compound & system & method & ¹³C Fermi contact term a [MHz] & anisotropic ¹³C HFC A$_{aniso}$ (A∥ = A$_{iso}$ + 2A_aniso) [MHz] & spin density integrated over the atom's Voronoi cell [electrons] & integrated s spin density inside the atomic PAW sphere [electrons] & site-projected net spin of p character (PAW sphere) [electrons] \\
\hline
cubic diamond (carbon) & point defect $\mathrm{Mo_{C}}$, charge 0, spin 1, about Td symmetry, nucleus: C with 3 C at 1.50 Å and 1 Mo at 1.86 Å, 1.86 Å from the atom with the most spin, mean of 4 alike & HSE06 & -14.0 & 0.12 & 0.031 & -0.004 & -0.026 \\